Computed values

We ran r²SCAN on dihafnium silicide on top of SiGe(100) and found that its interface energy is 1.13 J/m^2. We ran r2SCAN+rVV10 with HSE06 band edges on the cubic Ti₃InN(100)/cubic aluminum arsenide (110) interface (remark: this method failed a lab check: a barrier's change between two metals on one substrate) and found that its Schottky barrier to the conduction band is 0.859 eV and its Schottky barrier to the valence band is 1.12 eV. When Fm-3m HoAs(100) on I4/mmm Ba2ZnN2(001) is calculated with r2SCAN+rVV10 with HSE06 band edges (remark: this method failed a lab check: a barrier's change between two metals on one substrate; 4f levels left out), the Schottky barrier to the conduction band is -0.0547 eV and the Schottky barrier to the valence band is 1.24 eV. When PtSe2 on ZrSeS is calculated with r2SCAN+rVV10 with HSE06 band edges, the conduction-band edge of PtSe₂ above that of ZrSeS is 0.705 eV.